Simulation summary

Ce1 Ge4 K1 Zn4 [No. 65] was studied in DFT (PBE), where its largest atomic moment equals 0.96 μB, its magnetisation equals 0.00 T, its size of the spin polarisation at Fermi level equals 0.0 % and its lead of parallel spins over the best other order equals -1 meV per magnetic atom.